Computed values

formula; system; theory; remark; molar enthalpy of reaction at 298 K [kJ/mol]
gas-phase reaction Co(iPr-dad)2 → Co(iPr-dad) + iPr-dad; iPr-dad: 1,4-diisopropyl-1,4-diazabutadiene; ωB97M-V//PBE0-D3(BJ); "not checked against measurements; spin-contaminated; a ground state's spin is unsure"; 308.9